crystal  space group  method  remark  ΔEf [eV per atom]  experiment
Ti2AgNiAl2  P-6m2, hexagonal  LDA  doubtful: it includes the strain energy of another functional's geometry  -0.33  -
Cu2ZnSiSTe3  Cm, monoclinic  PBEsol+D3(BJ)  doubtful: it includes the strain energy of another functional's geometry  -0.16  -
NaRhCl6  R-3  LDA  doubtful: it includes the strain energy of another functional's geometry  -0.89  -
BiAlPAs  Cc  r²SCAN  -  -0.18  -
hexagonal V2N  -  rSCAN  doubtful: it includes the strain energy of another functional's geometry  -1.13  formation enthalpy -264.5 kJ/mol (298 K)
Zr2TiMoN4  I4/mmm, tetragonal  mBEEF  doubtful: it includes the strain energy of another functional's geometry  -1.36  -
LiCuH  P4/mmm, tetragonal  LDA  -  -0.06  -
Ca3HgF8  Pm-3m  GGA-PBEsol  -  -3.32  -
TiMoS3Se  P3m1  optB88-vdW  -  -1.12  -
YZrSb  P4/nmm, tetragonal  WC  doubtful: it includes the strain energy of another functional's geometry  -0.89  -
La2NiGaC  P4/mmm, tetragonal  PET-OMat-S (machine-learned potential)  -  -0.34  -
Pb3MgZnTe5  R3m  rev-vdW-DF2  -  -0.47  -